First-principles data

Formula & Symmetry & Case & Method & Remark & Result & experiment \\
\hline
SrAuH3 & R3m & - & HSE12s & - & V/N 14.6 Å3/atom & - \\
Ba3NBi & P63/mmc & - & HISS & - & computed band-gap energy 1.70 eV & - \\
V$_{2}$MoRu & Fm-3m, #225 & on the lattice of Nb2MoRu & WC & - & electronic density of states near the Fermi level (within about 0.2 eV) 0.679 states/eV per atom & - \\
plumbous oxide & Pnma, #62 & at 2 GPa & rVV10 & - & softest optical mode frequency at q = 0 (negative if unstable) 17.79 cm-1 & - \\
In$_{5}$AlP$_{4}$As$_{2}$ & P3m1, #156 & - & DFT (LDA) & - & computed lowest direct band-gap energy E$_{dir}$ 0.237 eV & - \\
TaNbCo$_{6}$ & Fm-3m, #225 & - & r²SCAN+rVV10 & - & computed band-gap energy 0.00 eV & - \\
HfSi$_{2}$GeO$_{8}$ & Cmm2, #35 & - & TPSSh & - & computed band-gap energy 3.95 eV & - \\
ScGaN$_{2}$ & Cm, #8 & - & DFT-HSE06 & without LO-TO splitting & highest phonon wavenumber at q = 0 (without LO–TO splitting) 713 cm-1 & - \\
zinc-blende aluminium arsenide & F-43m, #216 & +1.5% biaxial strain in the (110) plane & evGW0@r²SCAN & - & computed lowest direct band-gap energy E$_{dir}$ 2.988 eV & unstrained AlAs (F-43m): smallest direct gap 2.9 eV (300 K) \\
NbIrLi & P-62m, #189 & on the lattice of NbIrZn & DFT-HSE06 & - & computed band-gap energy 0.00 eV & - \\
Sr$_{5}$CaAs$_{4}$P$_{2}$ & Amm2, #38 & - & r²SCAN+rVV10 & - & V/N 28.9 Å3/atom & - \\
RbCu$_{2}$VS$_{4}$ & Ama2, #40 & - & DFT-HSE06 & - & enthalpy of formation -0.96 eV atom⁻¹ & - \\